First-principles data

DFT (PBE) run on MgPt4Sn (F-43m) finished: electronic density of states near the Fermi level (within about 0.2 eV) = 0.700 states/eV per atom